DFT results

amorphous In-Zn mixed oxide with a molar In-to-Zn ratio of 1:5, O atom (bonded to 1 In and 2 Zn; to 1 In and 3 Zn without the defect; 3.09 Å from the defect) at an O vacancy (charge 0; the missing O was bonded to 1 In and 3 Zn; nearest metals Zn at 1.7 Å, Zn at 1.7 Å, Zn at 1.7 Å, In at 2.5 Å and In at 3.4 Å) by HSE06 on r²SCAN geometries (remark: such values missed their lab check; a learned potential made the glass; the sign means little, as η is near 1) -> quadrupole coupling C_Q of ¹⁷O 4.11 MHz
amorphous Ga-Zn mixed oxide with a molar Ga-to-Zn ratio of 5:1, O atom (bonded to 1 Ga and 2 Zn; 2.98 Å from the defect) at an O vacancy with one H 2.9 Å away (charge -1; as H on metal; the missing O was bonded to 3 Ga; the metals nearest to the vacant site are Ga at 1.6 Å, Ga at 1.6 Å, Ga at 2.1 Å, Ga at 3.4 Å and Ga at 3.4 Å) by LAK on r²SCAN geometries (remark: such values missed their lab check; a learned potential made the glass; metals trap two of the electrons) -> quadrupole coupling C_Q of ¹⁷O 4.79 MHz